Calculated properties

interstitial H in amorphous Al-Sn-Zn oxide (Al:Sn:Zn = 1:2:4), mean over sites, Fermi level at the conduction band minimum, against ½H2; HSE (remark: a learned potential made the glass; not checked against measurements); formation energy (charge +1) -0.49 eV; formation energy (charge -1, counting only the hydride at -1) 0.77 eV
bare hexagonal La2O3(0001), band of the rock of CH3 bonded to N (mixed with the skeletal bend at N bonded to two C and two La; the 4th highest in wavenumber of 4 such; one mode per cell) at the reacting site after the step SiMe3(NMe2) → SiMe3* + NMe2*, 1.2 nm² cell; GGA-PBEsol (remark: such values missed their lab check in r2SCAN+rVV10; the product may have lower forms); harmonic wavenumber 489 cm-1
HZO in Pc, no. 7, iron dopant on a hafnium site (FeHf), net spin moment: 6 μB for charge 0, 5 μB for charge -1; DD-r2SCAN (remark: the same atoms are lower as another defect; the spin is unsure; such values missed their lab check); vertical emission energy if radiative (electron capture at charge 0) 3.67 eV; vertical photoionization energy (electron release from charge -1) 6.22 eV
fluorinated monoclinic HfO₂(1̄11) with a surface F density of 18.3 × 10¹⁴ cm⁻², surface Hf atom (bonded to 3 O and 4 F, and to F of the adsorbate; 2.2 Å below the adsorbate-free surface's top heavy atom) beside intact adsorbed SiF4, adsorption density 0.76 nm⁻²; HSE06 ΔSCF on r2SCAN+rVV10 geometries (remark: its lab check passed, but had no case like this; the surface is metastable, as it has a lower form; its calibration, in a metal, may not carry over; less sure for a transition metal in a compound); core-level Hf 4f7/2 binding energy (from the vacuum level of the adsorbate-free surface, calibrated to one measured line) 25.05 eV
an O dangling bond (backed by one Al and one H) with added H near the interface of amorphous Al2O3 on monolayer WSe2, 1.9 Å into the amorphous Al2O3 from interface 2; HSE06+D3(BJ) (remark: one site in one model); net spin moment (charge state 0) 0.00 μB
molybdenum disilicide in I4/mmm, no. 139, cleavage fracture on a (001) plane decorated with Ir_Mo substitutional defects, C11b structure, 2.44 Ir per nm² or 1 per 4 primitive cells of the plane, charge-neutral cell, cleaved between atomic planes 1.33 Å apart, Si-terminated on both sides; r2SCAN+rVV10 on r2SCAN geometries (remark: not checked against measurements); change in the relaxed work of separation per Ir atom (its segregation energy from the crystal to the new surface, negative if it embrittles) -1.49 eV; relative change in the relaxed work of separation (from the pure crystal's) -10.7 %; relaxed work of separation (both faces together) 4.89 J/m²
interstitial Mn in organosilicate glass (SiCOH) with a methyl-to-Si ratio of 1, averaged over the lowest-energy site in each cell; DD-PBE0 on r2SCAN geometries (remark: not checked against measurements; the glass is a bond-switching model); transition level above valence band (+2/+1) 4.82 eV; transition level above valence band (+1/0) 5.21 eV
otherwise hydrogen-covered 4H-SiC(0001), reaction GeH4(g) → GeH3* + H* (dissociative adsorption) at two neighbouring top atoms (bare Si and bare Si), surface supercell of 0.98 nm²; RPBE//r2SCAN+rVV10 (remark: not checked against measurements; its electronic state is in doubt); reaction energy (from the separated reactants to the product, at the best site found) -2.50 eV
decomposition of surface-bound CH₃CH(CH₃)OH to surface-bound CH₃CH(CH₃)O and H on Ru(0001) with 9.8 coadsorbed CO per nm², A = 1.02 nm²; harmonic transition-state theory on r2SCAN+rVV10//rev-vdW-DF2 (remark: the same calculation in rev-vdW-DF2 missed its lab check on clean surfaces' barriers; the barrier may be too high, as the path starts above the reactants' lowest state; may be too fast, as any rise to the separated fragments isn't counted); log10 of the forward rate constant in s⁻¹ (200 °C) 3.6; log10 of the forward rate constant in s⁻¹ (300 °C) 5.2; log10 of the forward rate constant in s⁻¹ (400 °C) 6.3
Mg-doped m-Hf₀.₅Zr₀.₅O₂ (P21/c), 3.12 cat% Mg, with 1.56% compensating O vacancies, in-plane lattice fixed to the polar phase's (001) plane at +1% biaxial strain, most stable orientation of this phase, one Zr₁₆Hf₁₅MgO₆₃ special quasirandom structure; GGA-PBEsol (remark: not checked against measurements); energy relative to the polar Pca21 film -52.8 meV per formula unit
Cu substituting for Si at the (114)[1-10] symmetric tilt grain boundary in C11b WSi2, one solute atom per 0.82 nm²; r²SCAN (remark: not checked against measurements); free-surface segregation energy from a substitutional site in bulk WSi2 (negative if bound) (solute left where the cleavage finds it) -0.05 eV
α-alumina in R3̄c, no. 167, sulfur dopant on an oxygen site (SO), defect charge +1, electron spin 1/2, point symmetry ~C2; PBEsol on HSE06 geometries (remark: this charge is never the stable one); net spin on all the Al atoms 0.04 electrons; net spin on all the O atoms 0.42 electrons; net spin on all the S atoms 0.54 electrons
hydrogenated amorphous silicon, with 10% H (modelled as H12Si108), reaction Si-H + HBr → Si-Br + H2 of one molecule with one Si-H bond, at one 1.49 Å bond picked for a low transition state, with the attacked Si bonded to H at 1.49, Si at 2.37, Si at 2.42 and Si at 2.48 Å, and the leaving H to 1 Si; r2SCAN+rVV10 (remark: a learned potential made the glass); calculated gap of the cell at Γ (before the molecule comes) 1.17 eV; calculated gap of the cell at Γ (with the molecule beside it, before it reacts) 1.19 eV; calculated gap of the cell at Γ (in the product) 1.15 eV
non-crystalline GeO₂, one HF molecule, at one cell's bottleneck, in a ring of 9 Ge and 9 O atoms, centred 2.08 Å from the nearest atom of the undisturbed glass, closest contact H to O 2.19 Å; rev-vdW-DF2 on r2SCAN+rVV10 geometries (remark: not checked against measurements; a learned potential made the glass); barrier to permeation (highest point of the easiest path through the glass, relative to the free gas) -0.05 eV; barrier to diffusion (highest point of the easiest path through the glass, relative to the lowest site) 0.60 eV
wurtzite gallium nitride, vacancy–boron defect pair (VGa–BGa), lowest-energy configuration for each charge state; DD-r2SCAN (remark: the spin is unsure; not checked against measurements); relaxation volume (charge 0) -9.3 Å³; slope of the formation energy with tensile biaxial strain in the (001) plane (charge 0) 157 meV/%; slope of the formation energy with tensile strain under uniaxial stress along [100] (charge 0, minimum over orientations) 10 meV/%; slope of the formation energy with tensile strain under uniaxial stress along [100] (charge 0, maximum over orientations) 80 meV/%
monoclinic zirconia in P2₁/c, no. 14, silicon–niobium defect pair (SiZr–NbZr), charge 0, spin 1/2, about C1 symmetry, nucleus: Si with 4 O at 1.64 to 1.72 Å, part of the defect, 3.8 Å from the atom with the most spin; HSE (remark: the isotropic part lacks core polarization); principal ²⁹Si hyperfine value (smallest in size) -2.84 MHz; principal ²⁹Si hyperfine value (middle in size) -3.01 MHz; principal ²⁹Si hyperfine value (largest in size) -4.11 MHz
amorphous Ga-Zn-O with Ga:Zn = 2:1, Ga atom (neighbours O at 1.86, 1.91 and 1.92 Å; nearest metal Ga at 2.92 Å; 2.04 Å from the defect) with the most spin in its sphere at an O vacancy holding one H (charge 0; as H on metal; the missing O was bonded to 2 Ga and 1 Zn; nearest metals Ga at 1.8 Å, Ga at 2.0 Å, Zn at 2.4 Å, Ga at 3.6 Å and Ga at 3.6 Å); r²SCAN (remark: not checked against measurements; a learned potential made the glass; it may ionize in a larger cell; this method's Ga and In couplings were 30 to 70% too small in two measured radicals; the isotropic part lacks core polarization; this form is never the stable one in HSE06); isotropic ⁶⁹Ga hyperfine coupling 3964 MHz; principal ⁶⁹Ga hyperfine value (smallest in size) 3895 MHz; principal ⁶⁹Ga hyperfine value (middle in size) 3897 MHz; principal ⁶⁹Ga hyperfine value (largest in size) 4099 MHz
partially F-terminated AlN(0001) (three F to every four top Al atoms), surface Al atom (bonded to F and 3 N; 1.7 Å below the adsorbate-free surface's top heavy atom; one of 2 alike) beside reacted HBr (split into Br (on Al) and H (on F)), adsorption density 1.00 nm⁻²; HSE06 ΔSCF on r2SCAN+rVV10 geometries (remark: its lab check passed, but had no case like this; the slab has an unscreened polarization field; the slab's own field lowers the top's lines by roughly 0.55 eV against the substrate's; its calibration, in a metal, may not carry over; other products may be lower); core-level Al 2p3/2 binding energy (from the vacuum level of the adsorbate-free surface, calibrated to one measured line) 79.79 eV
pristine copper (111) substrate, N atom (bonded to 2 C and Ti; N-C 1.45 Å, N-Ti 1.94 Å) of intact adsorbed Ti(NMe2)4, adsorption density 0.67 nm⁻²; r2SCAN ΔSCF on r2SCAN+rVV10 geometries (remark: not checked against measurements; the hole is probably overscreened in this small cell; a charge-transfer final state, so the main line may lie higher); core-level N 1s binding-energy shift (relative to N bonded to 2 C and Ti in gaseous Ti(NMe2)4, after adding the adsorbate-free surface's work function) 0.18 eV; final-state (screening) part of the N 1s shift (relative to N bonded to 2 C and Ti in gaseous Ti(NMe2)4, after adding the adsorbate-free surface's work function) -1.71 eV
α-cristobalite SiO2(101) with 4.9 single silanols per nm², adsorbed product of the step O-VO(OiPr)2* + H2O → O-V(OH)2(OiPr)2* (earlier: VO(OiPr)3 binds at O-H and loses OiPr as iPrOH), coverage 0.61 per nm²; r2SCAN on r2SCAN+rVV10 geometries (remark: the product may have lower forms); shift of the vacuum level by the adsorbate (relative to the adsorbate-free surface) -0.43 eV
the reaction Mo(PhEt)2* → Mo(PhEt)* + PhEt* on Mo(110) precovered with 0.6 PhEt per nm², 1.75 nm² cell, PhEt: ethylbenzene; rev-vdW-DF2 (remark: this method missed its lab check on clean surfaces' barriers; the path may rise further; any barrier to entering the layer is left out; only an estimate, as no saddle converged); energy of the transition state relative to the gas-phase reactant -1.09 eV
Hf₀.₅Zr₀.₅O₂ in the polar orthorhombic phase (space group Pca2_1, No. 29) with uncompensated V_O on 3.12% of O sites, uniform switching through the tetragonal structure, (111) film, ε_biax = +2%, one quasirandom Hf₁₆Zr₁₆O₆₂ cell; HSE06 on r2SCAN+rVV10 geometries (remark: not checked against measurements; the tetragonal structure is distorted); switching barrier 52.0 meV per formula unit
cleavage of CH₃NCCH₂* into CH₂CNCH₂* and H* on Al/Cu-terminated η2-CuAl(001) (setting with b shortest and a longest); harmonic transition-state theory on optB88-vdW//rev-vdW-DF2 (remark: the same calculation in rev-vdW-DF2 missed its lab check on barriers; the barrier may be too low, as DFT didn't follow the whole path); log10 of the forward rate constant in s⁻¹ (200 °C) -2.0; log10 of the forward rate constant in s⁻¹ (300 °C) 0.6; log10 of the forward rate constant in s⁻¹ (400 °C) 2.4; log10 of the backward rate constant in s⁻¹ (300 °C, per site at unit coverages) 4.6; log10 of the reaction probability per collision from the gas (300 °C) 0.0
Zn_5 on unpassivated Si(100) p(2×2) (buckled-dimer reconstruction), most stable 3D or vertical isomer; r2SCAN+rVV10; shortest Zn-Zn distance within the cluster 2.47 Å; shortest distance to a surface Si atom 2.37 Å; net Bader charge on the cluster 0.68 e; net Hirshfeld spin moment on the cluster 0.0 μB; adhesion energy against the free cluster frozen in this shape (positive if bound) 7.20 eV
NF₃ on the 2×1 Ge(100) surface, each dimer half OH- and half H-terminated, with the OH ends all on one side of the row, coverage 0.78 per nm², reacted: split into NF2 (on Ge) and F (on Ge), 1 F-N bond opened; HSE06-D3//r2SCAN+rVV10 (remark: not checked against measurements; other products may be lower); reactive adsorption energy from the gas (negative if exothermic) -2.16 eV
SiH4 adsorbed on Si-terminated PtSi(011) (axes b < a < c) precovered with 15.8 Si per nm², 1.58 nm² cell; rev-vdW-DF2 (remark: the search may have missed a lower arrangement of the layer); net Bader charge on the adsorbate -0.02 e; work function change on adsorption -0.04 eV; highest harmonic wavenumber of the adsorbate 2177 cm-1
beta-Si3N4 in P63/m, C on Si's site next to Ge on Si's site, in its lowest form at each charge; HSE (remark: not checked against measurements); relaxation volume (charge 0) -7.3 Å³; slope of the formation energy with tensile biaxial strain in the (001) plane (charge 0) 180 meV/%; slope of the formation energy with tensile strain under uniaxial stress along [100] (charge 0, minimum over orientations) 37 meV/%; slope of the formation energy with tensile strain under uniaxial stress along [100] (charge 0, maximum over orientations) 63 meV/%
borosilicate glass with four B to 15 Si (modelled as Si30B8O72), reaction Si-O + HCl → Si-Cl + H-O of one molecule with one Si-O bond, mean over 3 typical bonds; rev-vdW-DF2 on r2SCAN+rVV10 geometries (remark: the same calculation in r2SCAN+rVV10 missed its lab check on reaction energies; the glass is a bond-switching model); reaction energy (from the free gas and the empty glass, negative if favourable) 0.91 eV
P-4m2 Si₃Ge with 7.5×10²⁰ S atoms/cm³ occupying 6.25% of the Ge positions, ordered alloy, neutral dopants in a periodic supercell, undoped r2SCAN lattice parameters, without SOC; LAK on r2SCAN geometries (remark: not checked against measurements; its carriers are neither clearly free nor bound); shift of the valence band edge on doping (aligned at the host's cores) -0.104 eV; spectral weight kept by the valence band edge 95 %; share of the valence band edge on S 1.6 %
reaction (Cp)* → cyclo[CCHCHCHCH]* + H* on Ir(211) precovered with 5.5 O per nm², A = 1.09 nm²; optB88-vdW//rev-vdW-DF2 (remark: not checked against measurements); reaction energy (each species adsorbed separately) 0.29 eV
beta-Ga2O3 in C2/m, Fe on Ga's site next to Li on Ga's site, charge -1, spin 2, on the Ga site with 4 O at a mean 1.84 Å and the Ga site with 6 O at a mean 2.00 Å, about C1 symmetry, nucleus: O with 1 Fe at 1.70 Å, 1 Ga at 2.03 Å and 1 Li at 2.09 Å, 1.7 Å from the atom with the most spin; r2SCAN on HSE06 geometries; quadrupole coupling eQVzz/h of ¹⁷O -5.88 MHz; net spin on the atom (in its Voronoi cell) 0.198 electrons
reaction HMe-amd* → Me-amd* + H* on Al/Cu-terminated θ-CuAl2(101), HMe-amd: N,N'-dimethylacetamidine, Me-amd: N,N'-dimethylacetamidinate; optB88-vdW//rev-vdW-DF2 (remark: not checked against measurements); reaction energy (each species adsorbed separately) -0.51 eV